Calculated properties

compound  symmetry  case  functional  remark  result
TaMo3Ru4Au4  Imm2  -  r2SCAN+SOC  doubtful: it includes the strain energy of another functional's geometry  E_form 0.1 eV per atom
SnPb3F4Br4  Cm  -0.8% uniaxial strain along [010]  DD-RSH-CAM+SOC  -  calculated minimum vertical band gap 3.465 eV